DFT results

Q: What does DFT-PBE give for ScGa2AlO6 (#146)?
A: The electron effective mass is 0.36 electron masses.

Q: What does rVV10 give for NbOBr3 (#12) (with the lattice vectors of PaOBr3) (remark: doubtful)?
A: The electron effective mass is 3.70 electron masses.